Computed values

| compound | space group | system | theory | result |
|---|---|---|---|---|
| Cs2ZnSnTe4 | I-42m | - | r²SCAN | E_form -0.80 eV per atom |
| TaSi3C4 | P3m1 | - | r²SCAN | lattice constant a 3.151 Å; c lattice constant 10.56 Å |
| Cu2ZnBr4 | P-42m | - | BLYP+U | average volume per atom 28.8 A^3/atom |
| CaNiSiGe2 | I4mm | - | MACE-MPA-0 (machine-learned potential) | second-order elastic constant C44 37.38 GPa; ν (Hill average) 0.317; polycrystalline P-wave velocity 4.951 km/s; shear sound speed (polycrystalline) 2.563 km/s; elastic Debye temperature θD 326.2 K |
| Bi2SSe2(010) surface | Pnma | t_film = 8.1 Å | HSE12 | calculated Eg 2.53 eV |
| Rb5Hg19 | I4/m | aluminum on the mercury site (4-fold site), 1 of 19 replaced | PET-OMAD-S (machine-learned potential) | substitution energy E_sub 0.66 eV |
| Ti3W4 | - | slab cut parallel to the (0001) plane, roughly 13 Å in thickness, a {111} face of the cubic parent, outermost tungsten substituted with rhenium | optB86b-vdW | calculated Eg 0.00 eV |
| Mg4CuO5 | I4/mmm | silver on the copper site, 1 of 5 replaced | r²SCAN | substitution energy E_sub 1.57 eV |
| TaV2N(010) surface | C2/m | t_film = 8.7 Å | r²SCAN | density of electronic states g(E) within roughly 0.2 eV on either side of the Fermi level 0.662 states/eV per atom |
| NaLiPo | P4/nmm | Cd substituting for Li, 1 in 8 | r²SCAN | lattice constant a 4.669 Å; c lattice constant 7.692 Å; average distance from the impurity site to the 4 nearest atoms 3.068 Å; ΔV/V (per-atom volumes) 3.208 % |
| MgSe2 | C2/m | (100) surface, 9.2 Å film | HSE | calculated Eg 0.53 eV |
| Zr3Si5C8 | P3m1 | arsenic on the carbon site (site 5 of 8), 1 of 24 replaced | r²SCAN | lattice constant a 3.277 Å; c lattice constant 22.17 Å; average distance from the impurity site to the 3 nearest atoms 2.356 Å; ΔV/V (per-atom volumes) 2.786 % |